DFT (PBEsol) predicts that rhombohedral BaSrMn2F12 [R-3m] has an energy of mixing from SrMnF6 and BaMnF6 in the R-3m structure of 0.337 meV/atom, a Poisson's ratio (Hill average) of 0.314, a longitudinal speed of sound in a polycrystal of 4.576 km/s, a transverse speed of sound in a polycrystal of 2.383 km/s and an elastic Debye temperature of 338.4 K.